Calculated properties

Formula & Space group & Case & Theory & Remark & Result \\
\hline
PtPd$_{2}$Ga & P4/mmm & - & r2SCAN & - & density 13.45 g/cm3; avg. NN distance r$_{NN}$ 2.740 Å; lattice constant a 3.876 Å; cell length c 3.926 Å; average distance from the Ga site to its 12 nearest neighbors 2.752 Å \\
Hf$_{2}$Te & I4/mmm & - & r2SCAN & - & density 12.31 g/cm3; avg. NN distance r$_{NN}$ 3.055 Å; lattice constant a 3.701 Å; cell length c 9.544 Å; average distance from the Hf site to its 10 nearest neighbors 3.088 Å \\
BAl$_{2}$P$_{2}$As & I$\bar{4}$m2 & - & HSE06 & - & calculated minimum vertical band gap 1.637 eV \\
IrAl$_{2}$ & P$\bar{6}$2m & - & r2SCAN & - & formation energy per atom -0.83 eV/atom \\
AlGa$_{2}$B$_{2}$P$_{5}$ & Imm2 & - & HSE06 & - & ω$_{max}$(Γ) of the simulation cell 713.4 1/cm; mixing energy relative to Al$_{3}$B$_{2}$P$_{5}$ and Ga$_{3}$B$_{2}$P$_{5}$ in the Imm2 structure -2.746 meV atom⁻¹ \\
Rb$_{2}$PdSeS & C2/m & - & r2SCAN & - & total (electronic + ionic) dielectric constant 8.7 \\
orthorhombic perovskite strontium zirconium trioxide & Pnma & under biaxial strain of +1% in the (001) plane & r2SCAN & without LO-TO splitting & highest Γ-point phonon frequency 776 1/cm \\
HfSnS$_{2}$Te$_{2}$ & P3m1 & - & HISS & - & calculated energy band gap 0.00 eV \\